Within GAM, Sc5BiSb3Te (Cm) (remark: doubtful: it includes the strain energy of another functional's geometry) is found to have a ΔH_mix relative to Sc₅Bi₄Te (I4/m) and Sc₅Sb₄Te (I4/m) of 1.716 meV per atom.